CoNi₃Pt₈ [Pm-3m]
functional: SevenNet-0 (machine-learned potential)
B0: 211 GPa

GeBiSbSe₄, two-dimensional (2D) nanosheet, strained +2.4% along both in-plane axes
functional: PBEsol
energy difference ΔE with respect to the unstrained lattice: 7.993 meV atom⁻¹
mean in-plane stress (σxx + σyy)/2 (negative in compression): 2.657 N/m

stannite Cu2CdSiTe4 [I-42m], at 8 GPa
functional: PBEsol
atomic volume: 24.4 Å^3/atom

Pt₅PdGe₂Si [Amm2]
functional: PET-OMAD-S (machine-learned potential)
atomic volume: 14.8 Å^3/atom